ordered In$_{0.5}$Ga$_{0.25}$Al$_{0.25}$N (I-4, tetragonal), -1.5% biaxial strain in the (001) plane / DFT-PBEsol / lowest optical phonon at the zone centre (negative if imaginary) 138.7 cm⁻¹
InBi (Pmmn, orthorhombic), -3% biaxial strain in the (001) plane / DFT-PBEsol / lowest optical phonon at the zone centre (negative if imaginary) 11.26 cm⁻¹
Zn$_{2}$GeP$_{2}$Br$_{2}$ (C2, monoclinic) / PET-OMat-S+D3(BJ) (machine-learned potential) / lowest optical phonon at the zone centre (negative if imaginary) 68.53 cm⁻¹
CaSe$_{2}$ (I4/mmm, tetragonal) / PBEsol+D3 / lowest optical phonon at the zone centre (negative if imaginary) -36.22 cm⁻¹
CaCdF$_{4}$ (P4/mmm, tetragonal), +1.6% biaxial strain in the (100) plane / PET-OMAD-S+D3(BJ) (machine-learned potential) / lowest optical phonon at the zone centre (negative if imaginary) 105.3 cm⁻¹
In$_{3}$P$_{2}$As (Imm2, orthorhombic) / GFN1-xTB (tight binding) / lowest optical phonon at the zone centre (negative if imaginary) 39.88 cm⁻¹
Ge$_{3}$C (P2$_{1}$/m, monoclinic) / PET-OMAD-S (machine-learned potential) / lowest optical phonon at the zone centre (negative if imaginary) -585.9 cm⁻¹
alpha-Gd / DFT-PBEsol / lowest optical phonon at the zone centre (negative if imaginary) 58.32 cm⁻¹